Within HSE06 on r²SCAN geometries, a Ga atom (bonded to 4 O; 3.91 Å from the defect) at an O vacancy holding one H (charge +1; as H on metal; the missing O was bonded to 3 In; nearest metals In at 2.2 Å, In at 2.2 Å, In at 3.0 Å, Zn at 3.2 Å and In at 3.7 Å) in low-density non-crystalline InGaZnO$_{4}$ (mass density 4.75 g/cm³) (remark: such values missed their lab check; a learned potential made the glass) is found to have a ⁷¹Ga NMR quadrupolar coupling parameter C_Q of 19.7 MHz.